Computed values

Zn4AuY(11-20) surface in P6/mmm, 8.8 Å film by PET-OMAD-S (machine-learned potential) => surface energy 1.13 J/m2
NbWMo in Cmcm, (001) surface, 6.8 Å film by DFT-PBE => mean distance to the nearest neighbour 2.713 Å, distance between the film's outermost nuclei 4.534 Å, shortest distance between two atoms 2.676 Å
Pb3La5 in P63/mcm, Al on the Pb site, 1 in 12 by DFT-PBE => substitution energy 1.05 eV
LuLaN2 in P4/mmm by PET-OMat-S+D3(BJ) (machine-learned potential) => volume 15.8 Å³/atom
wurtzite HgSe(11-20) surface in P63mc, 4.3 Å film by DFT-PBEsol => mean distance to the nearest neighbour 2.554 Å, distance between the film's outermost nuclei 2.603 Å, shortest distance between two atoms 2.554 Å
PtSnS2Se2, nanosheet by DFT (LDA) => calculated band gap 0.71 eV
Al5P2As3 in I-4m2 by PET-MAD-S 1.6+D3(BJ) (machine-learned potential) => lowest optical phonon at the zone centre (negative if imaginary) 79.15 cm⁻¹
Ta, slab model of the (001) surface, about 10 Å thick, with Ti for the outermost Ta by DFT-PBEsol => work function 3.34 eV